Simulation summary

amorphous In-Ga oxide (In:Ga = 3:1), O atom (bonded to 2 In and 1 Ga at 1.82 to 2.34 Å), defect-free, quenched sample 4 by HSE06 on r2SCAN geometries (remark: such values missed their lab check; a learned potential made the glass) → ¹⁷O NMR quadrupolar coupling parameter C_Q 5.04 MHz
amorphous InGaZnO4 (cooled at 3 K/ps), O atom (bonded to 2 In and 1 Zn at 1.93 to 2.14 Å), defect-free, quenched sample 5 by HSE06 on r2SCAN geometries (remark: such values missed their lab check; a learned potential made the glass) → ¹⁷O NMR quadrupolar coupling parameter C_Q 4.54 MHz